Computed values

* Sn3In3AuPt2 (#156): r²SCAN+rVV10 density ρ 10.60 g cm⁻³, formation energy with respect to competing phases 7 meV/atom, cohesive energy per atom 4.26 eV per atom, D(EF) 0.30 per eV per atom
* ZrSc3C2N2 (#123): r2SCAN meta-GGA density ρ 4.74 g cm⁻³, formation energy with respect to competing phases 126 meV/atom, cohesive energy per atom 6.69 eV per atom, D(EF) 0.29 per eV per atom
* Ca4LaO5 (I4/m): r2SCAN meta-GGA density ρ 4.33 g cm⁻³, cohesive energy per atom 5.75 eV per atom, D(EF) 0.20 per eV per atom
* SrLi2SiTe2Se2 (#42): r²SCAN+rVV10 density ρ 4.33 g cm⁻³, formation energy with respect to competing phases 10 meV/atom, cohesive energy per atom 3.73 eV per atom
* NbMoGa8 (Pm-3m): r2SCAN meta-GGA density ρ 5.95 g cm⁻³, formation energy with respect to competing phases 138 meV/atom, cohesive energy per atom 3.57 eV per atom, D(EF) 0.29 per eV per atom
* SiOS (#88): r2SCAN meta-GGA density ρ 2.23 g cm⁻³, formation energy with respect to competing phases 45 meV/atom, cohesive energy per atom 5.33 eV per atom
* Ag9Ti4C3 (#10): DFT (PBEsol) density ρ 8.58 g cm⁻³, formation energy with respect to competing phases 30 meV/atom, D(EF) 0.32 per eV per atom
* ReSeS (#15): vdW-DF-cx density ρ 8.38 g cm⁻³, formation energy with respect to competing phases 30 meV/atom
* Be6CuCo (#225): r2SCAN meta-GGA density ρ 4.27 g cm⁻³, cohesive energy per atom 4.03 eV per atom, D(EF) 0.312 per eV per atom
* Bi5Y6Te7 (#25): r²SCAN+rVV10 density ρ 7.74 g cm⁻³, formation energy with respect to competing phases 27 meV/atom, cohesive energy per atom 4.37 eV per atom, D(EF) 0.15 per eV per atom
* TlLa2I2 (P-3m1): r²SCAN+rVV10 density ρ 6.25 g cm⁻³, formation energy with respect to competing phases 35 meV/atom, cohesive energy per atom 3.93 eV per atom, D(EF) 0.47 per eV per atom
* PtPbO2 (#74): r2SCAN meta-GGA density ρ 11.68 g cm⁻³, formation energy with respect to competing phases 8 meV/atom, cohesive energy per atom 4.43 eV per atom
* TaLaON2 (#33): rev-vdW-DF2 density ρ 9.10 g cm⁻³, formation energy with respect to competing phases 9 meV/atom
* Ga2La3Li2Ge3O5 (#166): r2SCAN meta-GGA density ρ 5.65 g cm⁻³, formation energy with respect to competing phases 76 meV/atom, cohesive energy per atom 5.13 eV per atom, D(EF) 0.07 per eV per atom
* Ti2Mg4O3N3 (#164): r2SCAN meta-GGA density ρ 4.14 g cm⁻³, formation energy with respect to competing phases 4 meV/atom, cohesive energy per atom 5.60 eV per atom, D(EF) 0.12 per eV per atom
* Os2Pa (#227): r2SCAN meta-GGA density ρ 18.87 g cm⁻³, D(EF) 1.902 per eV per atom